First-principles data

Within r2SCAN-D4//ωB97X-D3(BJ), the gas-phase dissociative electron attachment e⁻ + BMe3(NMe3) → BMe2(NMe3) + CH3⁻ (remark: not checked against measurements) is found to have a reaction threshold energy from thermochemistry at 0 K of 3.78 eV.

Within r2SCAN-D4//ωB97X-D3(BJ), the gas-phase dissociative electron attachment e⁻ + NBr → N + Br⁻ (remark: not checked against measurements) is found to have a reaction threshold energy from thermochemistry at 0 K of -0.91 eV.

Antimony substituting for aluminum in cubic AlP (charge state +2, free-carrier scattering neglected) was studied in r2SCAN + T-matrix and Boltzmann transport (remark: this method missed its lab check on dopants that give free carriers; the defect's scattering is probably a little low), where its defect concentration for a 10% reduction in lattice thermal conductivity at 300 K equals 3.4e+18 cm⁻³ and its defect concentration for a 50% reduction in lattice thermal conductivity at 300 K equals 5.8e+19 cm⁻³.

Within scalar-relativistic CCSD(T), an isolated pair of neutral Rh and Cs atoms (lowest electronic state found, classical scattering by the repulsive part of the potential, by centre-of-mass energy) (remark: not checked against measurements; less sure, as one determinant describes the pair poorly) is found to have an elastic momentum-transfer cross section Qm at 300 eV of 3.53 Å², an elastic momentum-transfer cross section Qm at 1000 eV of 2.01 Å² and an elastic momentum-transfer cross section Qm at 3000 eV of 1.09 Å².

One Xe atom in fluorinated silicate glass (SiOF) containing 7 at.% F (Si₃₆F₈O₆₈ cell) (passing through the bottleneck of one cell (ring of 10 Si and 10 O), centred 1.17 Å from the nearest atom of the undeformed glass, tightest contact Xe to F at 2.80 Å) was studied in transition-state theory on r2SCAN+rVV10 (remark: not checked against measurements; the glass is a bond-switching model; uncertain by an order of magnitude or more; a real film may be far more permeable), where its cell-specific log10 permeability (mol/(m s Pa), dilute gas, T = 25 °C) equals -45.2, its cell-specific log10 permeability (mol/(m s Pa), dilute gas, T = 200 °C) equals -33.8, its cell-specific log10 permeability (mol/(m s Pa), dilute gas, T = 400 °C) equals -27.9 and its cell-specific log10 permeability (mol/(m s Pa), dilute gas, T = 900 °C) equals -22.0.

Within HISS, N on O's site in amorphous In-Ga-Zn oxide (In:Ga:Zn = 3:1:2) (at an O site originally bonded to Ga at 1.80 Å, In at 2.07 Å, In at 2.24 Å, Fermi level at the conduction band minimum, against ½N2 and ½O2) (remark: a learned potential made the glass; not checked against measurements, and a related check on crystals missed; one site in one model) is found to have a ΔEf (charge +1) of 5.30 eV and a ΔEf (charge -1) of 3.98 eV.

The reaction O-Sn(NMe2)3* + NH3 → O-Sn(NH2)(NMe2)2* + HNMe2 (co-reactant's ligand exchange; following O-H* + Sn(NMe2)4 → O-Sn(NMe2)3* + HNMe2; the grafted Sn is bonded to one O of the surface) on α-cristobalite SiO₂(101) with 4.9 single Si-OH groups per nm² (surface cell area 1.63 nm²) was studied in ωB97M-V//r2SCAN+rVV10 with a CCSD(T) cluster correction (remark: r2SCAN+rVV10 missed its lab check on barriers), where its ΔE‡ (from the adsorbed state) equals 0.54 eV, its transition-state energy relative to the separated reactants equals -0.15 eV, its reverse reaction barrier relative to the adsorbed product state equals 0.67 eV and its overall reaction barrier, maximum energy rise from any state to a subsequent state, including product desorption equals 0.87 eV.

tetragonal (P42/nmc) ZrO2 with Gd on 6.25% of the cation sites and F on 3.12% of the anion sites (stress-free, one quasi-random Zr30Gd2O62F2 cell) was studied in r2SCAN+rVV10 (remark: this method missed its lab check), where its mean strain-clamped static permittivity, electronic plus ionic equals 44.9, its minimum principal static dielectric constant (clamped, constant strain) equals 19.4, its middle eigenvalue of the static dielectric tensor at fixed strain equals 56.0 and its largest principal static εr at constant strain equals 59.3.

An O atom (neighbours Ga at 1.86 Å (which has 4 O), Zn at 1.92 Å (3 O), Zn at 2.13 Å (4 O), In at 2.29 Å (6 O); 2.5 Å from the defect) at an O vacancy (charge +2; the missing O was bonded to 1 Ga and 3 Zn; nearest metals Zn at 2.2 Å, Ga at 2.5 Å, Zn at 2.6 Å, Zn at 2.7 Å and Zn at 3.4 Å) in amorphous In-Ga-Zn oxide (In:Ga:Zn = 1:3:6) was studied in DFT (r2SCAN) (remark: not checked against measurements; a learned potential made the glass; without the cell's charged background, about 0.2 eV higher per unit of positive charge; with the core hole its sign may differ), where its initial-state ΔBE(O 1s) vs. the O mean in the defect-free film equals 0.96 eV and its O 1s binding energy shift in the initial-state approximation, relative to the same atom without the defect equals 0.87 eV.

Within r2SCAN + T-matrix and Boltzmann transport, Ta on Ga's site in ZnInGaO4 [R3m] (ordered model, charge +2, no free-carrier scattering, 1e20 defects/cm³) (remark: this method missed its lab check on dopants that give free carriers; the defect's scattering is probably a little low; the real, disordered material conducts heat much less well) is found to have a mean phonon relaxation rate due to defect scattering at 0.5 THz of 0.026 ns⁻¹, a mean phonon relaxation rate due to defect scattering at 1 THz of 0.48 ns⁻¹, a mean phonon relaxation rate due to defect scattering at 1.5 THz of 3.3 ns⁻¹, a mean phonon relaxation rate due to defect scattering at 2 THz of 17 ns⁻¹, a mean phonon relaxation rate due to defect scattering at 3 THz of 56 ns⁻¹ and a mean phonon relaxation rate due to defect scattering at 4 THz of 56 ns⁻¹.

Within r2SCAN+rVV10, an unsupported 6-cation-layer slab model of the rutile (P42/mnm) TiO₂ (100) surface (2×2 cell, with 1 × (O replaced by 2 F) on each face per 54 Å² cell) (remark: not checked against measurements; these methods wrongly put other TiO2 phases below rutile) is found to have an energy relative to the bulk rutile (P42/mnm) phase and free HF and H2O at 0 K of 188.0 meV per cation.

TiI₃* → TiI₂* + I* on the Si-terminated C54-TiSi₂(111) surface was studied in harmonic transition-state theory on rev-vdW-DF2 (remark: this method missed its lab check on barriers), where its decadic logarithm of the forward rate coefficient in s⁻¹ at 200 °C equals 9.0, its decadic logarithm of the forward rate coefficient in s⁻¹ at 300 °C equals 9.5, its decadic logarithm of the forward rate coefficient in s⁻¹ at 400 °C equals 9.9 and its log10 of the site-normalized backward rate constant in s⁻¹ at unit coverages, 300 °C equals 10.5.